Simulation summary

Compound & Symmetry & System & Method & Remark & Solute-vacancy binding energy (positive if they attract) [eV] \\
\hline
TaN & P-6m2 & Y migration by the vacancy mechanism, on Ta's site, paired with a vacancy of Ta & PBEsol on r²SCAN geometries & not checked against measurements & 0.86 \\
molybdenum silicide MoSi$_{2}$ & #139 & Fe diffusion by exchange with a vacancy, replacing molybdenum, with a molybdenum-site vacancy as its partner & RPBE on r²SCAN geometries & not checked against measurements; may not be converged with the cell's size & 0.10 \\
nickel silicide NiSi$_{2}$ & #225 & Rh diffusion by exchange with a vacancy, replacing silicon, with a silicon-site vacancy as its partner & PBEsol on r²SCAN geometries & not checked against measurements; a lower, disordered structure isn't counted; may not be converged with the cell's size & -0.34 \\
Ni2Si & Pnma & Sc migration by the vacancy mechanism, on Ni's site, paired with a vacancy of Ni, axes b < a < c & RPBE on r²SCAN geometries & not checked against measurements & 0.35 \\
niobium nitride NbN & #187 & Mn diffusion by exchange with a vacancy, replacing niobium, with a niobium-site vacancy as its partner & RPBE on r²SCAN geometries & not checked against measurements & 0.16 \\
PtAl$_{2}$ intermetallic & #225 & La diffusion by exchange with a vacancy, replacing aluminum, with an aluminum-site vacancy as its partner & RPBE on r²SCAN geometries & not checked against measurements; may not be converged with the cell's size; the host rearranges differently round the pair and the lone vacancy & 1.26 \\
tantalum aluminum carbide Ta$_{2}$AlC & #194 & Y diffusion by exchange with a vacancy, from substitutional Y on the Al sublattice plus an Al vacancy, the most stable pair having Y on an Ta site & optB86b-vdW on r²SCAN geometries & not checked against measurements; the host rearranges differently round the pair and the lone vacancy & 0.37 \\
NbAl3 & I4/mmm & Cd migration by the vacancy mechanism, on Al's site, paired with a vacancy of Al & PBEsol on r²SCAN geometries & not checked against measurements & -0.07 \\
Ru$_{2}$Al$_{3}$ intermetallic & #139 & Sn diffusion by exchange with a vacancy, replacing aluminum, with an aluminum-site vacancy as its partner & RPBE on r²SCAN geometries & not checked against measurements & 0.44 \\
titanium aluminum nitride Ti$_{2}$AlN & #194 & Hf diffusion by exchange with a vacancy, replacing aluminum, with an aluminum-site vacancy as its partner & PBEsol on r²SCAN geometries & not checked against measurements & 0.02 \\
vanadium nitride VN & #187 & Re diffusion by exchange with a vacancy, occupying the V lattice site, associated with a missing V atom & RPBE on r²SCAN geometries & not checked against measurements & 0.46 \\
ScAl intermetallic & #221 & Bi diffusion by exchange with a vacancy, from substitutional Bi on the Sc sublattice plus an Sc vacancy, the most stable pair having Bi on an Al site & optB86b-vdW on r²SCAN geometries & not checked against measurements; may not be converged with the cell's size; the host rearranges differently round the pair and the lone vacancy & 0.60 \\